Task: estimate the DFT-r2SCAN result for a (110)-oriented surface of tetragonal Cs3H2F (I4/mmm, no. 139) (9.2 Å thick film).
Answer: ionization potential 3.20 eV

Task: estimate the DD-r²SCANH result for the point defect O(F) in trigonal CsScHgF6 (P312, no. 149) (doped with 16.7% oxygen).
Answer: calculated widest gap near the Fermi level 7.487 eV, calculated gap between filled and empty levels 7.487 eV, net spin moment of the cell 1 μB and largest spin moment on one atom 0.915 μB

Task: estimate the DFT-PBEsol result for the point defect Pt(Pd) (next to 3 La and 6 Zn) in monoclinic La3Pd4Zn4 (C2/m, no. 12) (sublattice concentration 1/12).
Answer: substitution energy -0.42 eV

Q: What does HISS give for the point defect P(C) in a sheet of CoC4N2H4Cl2 (sublattice concentration 1/8) (remark: doubtful: the run may have ended in a false, metastable or unconverged electronic or spin state)?
A: The calculated widest gap near the Fermi level is 2.029 eV, the calculated gap between filled and empty levels is 2.029 eV, the net spin moment of the cell is 3 μB and the largest spin moment on one atom is 0.949 μB.